Calculated properties

trigonal ordered Sn$_{0.25}$Ge$_{0.75}$ in P3m1 was studied in PET-OMAD-S (machine-learned potential), where its atomic volume equals 26 Å3/atom.